PbTi3O7 [No. 11] by HSE06, on the structure from r2SCANh → high-frequency dielectric constant (HSE06) 5.37
CuGa3As2Se2 [No. 115] by hybrid DFT (HSE06) → smallest vertical energy difference, up to 5 eV, between the electron band and the next band near the conduction band edge in HSE06 0.96 eV
Sr2Ca2P2O [No. 139] by DFT (r2SCAN) → theoretical density 3.37 g/cc, decomposition energy (negative if stable) -78 meV atom⁻¹, atomisation energy per atom 4.41 eV per atom
lithium ruthenate [No. 12] by DFT (r2SCAN) → bulk modulus 124 GPa